Calculated properties

r²SCAN gives a silver-for-nickel substitution (Ag_Ni) in Y5NiPb3 (space group P63/mcm, No. 193) (1 of 4 replaced) a DOS near E_F (about ±0.4 eV) of 0.655 states/eV per atom.

GGA-PBEsol gives a tellurium-for-antimony substitution (Te_Sb) (site 2 of 2) in La4PAsSb2 (space group P2/m, No. 10) (1 of 8 replaced) a DOS near E_F (about ±0.4 eV) of 0.199 states/eV per atom.

HSEsol gives a neutral Zr vacancy in ZrRhNiIn (space group F-43m) (32-atom cell) a DOS near E_F (about ±0.4 eV) of 0.603 states/eV per atom.

r2SCAN+SOC predicts that Ti3Pd4 (space group R-3, No. 148) has a DOS near E_F (about ±0.4 eV) of 0.972 states/eV per atom.